DFT results

According to transition-state theory on r2SCAN+rVV10, tris(dimethylamino)(methyl)silane adsorbed on a-SiO2 with a surface OH coverage of 4.1 per nm² (supercell area of 1.45 nm²) (remark: not checked against measurements; one patch of a glass that a learned potential made; the slab has a lower form) has an activation energy of non-dissociative desorption at 250 °C (Arrhenius) of 1.18 eV, a log10(A_des / s⁻¹) for molecular desorption at 250 °C of 20.4, a 150 °C rate constant for desorption as the intact molecule, as log10(k/s⁻¹) of 6.4, a 250 °C rate constant for desorption as the intact molecule, as log10(k/s⁻¹) of 9.1, a 350 °C rate constant for desorption as the intact molecule, as log10(k/s⁻¹) of 10.9 and a 450 °C rate constant for desorption as the intact molecule, as log10(k/s⁻¹) of 12.2.
According to transition-state theory on rev-vdW-DF2//r2SCAN+rVV10, bis(ethylcyclopentadienyl)ruthenium adsorbed on a full inhibitor layer of 3-hexyne (bound by hexyne + H* → C6H11*; 2.5 per nm²) on amorphous HfO2 with 6.7 OH per nm² (1.19 nm² cell) (remark: not checked against measurements; one patch of a glass that a learned potential made; with estimated vibrations) has an activation energy of non-dissociative desorption at 250 °C (Arrhenius) of 0.55 eV, a 150 °C rate constant for desorption as the intact molecule, as log10(k/s⁻¹) of 11.7 and a 250 °C rate constant for desorption as the intact molecule, as log10(k/s⁻¹) of 12.9.
According to transition-state theory on rev-vdW-DF2//r2SCAN+rVV10, bis(ethylcyclopentadienyl)ruthenium adsorbed on a full inhibitor layer of pyridine (bound by pyridine → C5H4N* + ½ H2; 4.6 per nm²), less one molecule per cell, on clean Mo(110) (supercell area of 1.54 nm²) (remark: not checked against measurements; with estimated vibrations) has an activation energy of non-dissociative desorption at 250 °C (Arrhenius) of 0.69 eV, a 150 °C rate constant for desorption as the intact molecule, as log10(k/s⁻¹) of 10.0, a 250 °C rate constant for desorption as the intact molecule, as log10(k/s⁻¹) of 11.6 and a 350 °C rate constant for desorption as the intact molecule, as log10(k/s⁻¹) of 12.7.
At the transition-state theory on rev-vdW-DF2//r2SCAN+rVV10 level, MoCl5 adsorbed on a full inhibitor layer of butanethiol (bound by BuSH + OH* → C4H9S* + H2O; 5.7 per nm²), less one molecule per cell, on wurtzite CoO(0001) with 5.7 bridging OH per nm² (a model of cobalt's native oxide) (1.40 nm² cell) (remark: not checked against measurements; it binds more strongly between the inhibitors; its electronic state is in doubt; rates may be too high at low temperature; the adsorbed precursor has a lower state, perhaps behind a barrier; the adsorbed precursor is ionized, so this holds only at about one per cell; this method nearly closes the oxide's gap; with estimated vibrations) shows an activation energy of non-dissociative desorption at 400 °C (Arrhenius) of 0.81 eV, a 250 °C rate constant for desorption as the intact molecule, as log10(k/s⁻¹) of 8.5, a 400 °C rate constant for desorption as the intact molecule, as log10(k/s⁻¹) of 10.3 and a 550 °C rate constant for desorption as the intact molecule, as log10(k/s⁻¹) of 11.4.
At the transition-state theory on optB88-vdW//r2SCAN+rVV10 level, H2 adsorbed on a full inhibitor layer of aniline (bound by aniline + OH* → C6H6N* + H2O; 2.7 per nm²) on amorphous TiO2 with 4.1 OH per nm² (1.46 nm² cell) (remark: r2SCAN+rVV10 missed its lab check on layers' densities and losses; one patch of a glass that a learned potential made) shows an activation energy of non-dissociative desorption at 250 °C (Arrhenius) of 0.10 eV, a 150 °C rate constant for desorption as the intact molecule, as log10(k/s⁻¹) of 12.0, a 250 °C rate constant for desorption as the intact molecule, as log10(k/s⁻¹) of 12.3, a 350 °C rate constant for desorption as the intact molecule, as log10(k/s⁻¹) of 12.4 and a 450 °C rate constant for desorption as the intact molecule, as log10(k/s⁻¹) of 12.5.
According to transition-state theory on rev-vdW-DF2//r2SCAN+rVV10, methanesulfonic acid adsorbed on a-Al2O3 with a surface OH coverage of 7.2 per nm² (supercell area of 1.11 nm²) (remark: not checked against measurements; one patch of a glass that a learned potential made; the slab has a lower form) has an activation energy of non-dissociative desorption at 250 °C (Arrhenius) of 1.29 eV, a 150 °C rate constant for desorption as the intact molecule, as log10(k/s⁻¹) of 3.1, a 250 °C rate constant for desorption as the intact molecule, as log10(k/s⁻¹) of 6.1, a 350 °C rate constant for desorption as the intact molecule, as log10(k/s⁻¹) of 8.0 and a 450 °C rate constant for desorption as the intact molecule, as log10(k/s⁻¹) of 9.5.
At the transition-state theory on r2SCAN+rVV10 level, MoOF4 adsorbed on a full inhibitor layer of butanethiol (bound by BuSH → C4H9* + S* + ½ H2; 2.7 per nm²), less one molecule per cell, on bare W(110) (1.48 nm² cell) (remark: not checked against measurements; with estimated vibrations) shows an activation energy of non-dissociative desorption at 400 °C (Arrhenius) of 4.01 eV, a log10(A_des / s⁻¹) for molecular desorption at 400 °C of 18.5, a 250 °C rate constant for desorption as the intact molecule, as log10(k/s⁻¹) of -20.1, a 400 °C rate constant for desorption as the intact molecule, as log10(k/s⁻¹) of -11.5 and a 550 °C rate constant for desorption as the intact molecule, as log10(k/s⁻¹) of -6.0.
At the transition-state theory on optB88-vdW//r2SCAN+rVV10 level, tetraisopropoxohafnium adsorbed on amorphous WO3 with 4.1 OH per nm² (a model of tungsten's native oxide) (1.46 nm² cell) (remark: not checked against measurements; one patch of a glass that a learned potential made) shows an activation energy of non-dissociative desorption at 250 °C (Arrhenius) of 2.40 eV, a 150 °C rate constant for desorption as the intact molecule, as log10(k/s⁻¹) of -5.6, a 250 °C rate constant for desorption as the intact molecule, as log10(k/s⁻¹) of -0.1, a 350 °C rate constant for desorption as the intact molecule, as log10(k/s⁻¹) of 3.6 and a 450 °C rate constant for desorption as the intact molecule, as log10(k/s⁻¹) of 6.2.
At the transition-state theory on optB88-vdW//r2SCAN+rVV10 level, bis(cyclopentadienyl)ruthenium adsorbed on a full inhibitor layer of trimethoxy(propyl)silane (bound by Si(nPr)(OMe)3 → SiC6H15O3* + ½ H2; 1.9 per nm²) on clean Ru(0001) (supercell area of 1.57 nm²) (remark: not checked against measurements; with estimated vibrations) shows an activation energy of non-dissociative desorption at 250 °C (Arrhenius) of 0.75 eV, a 150 °C rate constant for desorption as the intact molecule, as log10(k/s⁻¹) of 7.3, a 250 °C rate constant for desorption as the intact molecule, as log10(k/s⁻¹) of 9.1 and a 350 °C rate constant for desorption as the intact molecule, as log10(k/s⁻¹) of 10.2.
At the transition-state theory on r2SCAN+rVV10 level, (dimethylamino)trimethylsilane adsorbed on Cu(100), with half a layer of Cl in fourfold hollows (c(2×2)) (1.01 nm² cell) (remark: not checked against measurements) shows an activation energy of non-dissociative desorption at 250 °C (Arrhenius) of 0.48 eV, a log10(A_des / s⁻¹) for molecular desorption at 250 °C of 16.9, a 150 °C rate constant for desorption as the intact molecule, as log10(k/s⁻¹) of 11.1, a 250 °C rate constant for desorption as the intact molecule, as log10(k/s⁻¹) of 12.3 and a 350 °C rate constant for desorption as the intact molecule, as log10(k/s⁻¹) of 13.0.
According to transition-state theory on optB88-vdW//r2SCAN+rVV10, bis(ethylcyclopentadienyl)ruthenium adsorbed on a full inhibitor layer of benzenethiol (bound by PhSH → C6H5S* + ½ H2; 2.8 per nm²), less one molecule per cell, on clean TiN(100) surface (supercell area of 1.78 nm²) (remark: not checked against measurements; its electronic state is in doubt; with estimated vibrations) has an activation energy of non-dissociative desorption at 250 °C (Arrhenius) of 0.96 eV, a 150 °C rate constant for desorption as the intact molecule, as log10(k/s⁻¹) of 6.7, a 250 °C rate constant for desorption as the intact molecule, as log10(k/s⁻¹) of 9.0 and a 350 °C rate constant for desorption as the intact molecule, as log10(k/s⁻¹) of 10.4.
According to transition-state theory on rev-vdW-DF2//r2SCAN+rVV10, (ethylcyclopentadienyl)(pyrrolyl)ruthenium adsorbed on β-Si3N4(0001) with 6.0 OH and 6.0 NH per nm² (1.50 nm² cell) (remark: not checked against measurements; the slab has a lower form) has an activation energy of non-dissociative desorption at 250 °C (Arrhenius) of 0.88 eV, a 150 °C rate constant for desorption as the intact molecule, as log10(k/s⁻¹) of 7.8, a 250 °C rate constant for desorption as the intact molecule, as log10(k/s⁻¹) of 9.8, a 350 °C rate constant for desorption as the intact molecule, as log10(k/s⁻¹) of 11.1 and a 450 °C rate constant for desorption as the intact molecule, as log10(k/s⁻¹) of 12.1.
According to transition-state theory on ωB97M-V//r2SCAN+rVV10, dicarbonyl(cyclopentadienyl)(ethyl)ruthenium adsorbed on AlN(0001), with NH2 on three in four of the top Al atoms and NH3 on the rest (1.00 nm² cell) (remark: not checked against measurements; the polar slab has an unscreened field) has an activation energy of non-dissociative desorption at 250 °C (Arrhenius) of 0.60 eV, a 150 °C rate constant for desorption as the intact molecule, as log10(k/s⁻¹) of 10.5, a 250 °C rate constant for desorption as the intact molecule, as log10(k/s⁻¹) of 11.9 and a 350 °C rate constant for desorption as the intact molecule, as log10(k/s⁻¹) of 12.8.
At the transition-state theory on optB88-vdW//r2SCAN+rVV10 level, H2O adsorbed on a full inhibitor layer of (dimethylamino)trimethylsilane (bound by SiMe3(NMe2) → SiC5H14N* + ½ H2; 1.8 per nm²) on clean Pt(111) (supercell area of 1.67 nm²) (remark: r2SCAN+rVV10 missed its lab check on layers' densities and losses) shows an activation energy of non-dissociative desorption at 250 °C (Arrhenius) of 0.27 eV, a 150 °C rate constant for desorption as the intact molecule, as log10(k/s⁻¹) of 11.7, a 250 °C rate constant for desorption as the intact molecule, as log10(k/s⁻¹) of 12.4, a 350 °C rate constant for desorption as the intact molecule, as log10(k/s⁻¹) of 12.8 and a 450 °C rate constant for desorption as the intact molecule, as log10(k/s⁻¹) of 13.0.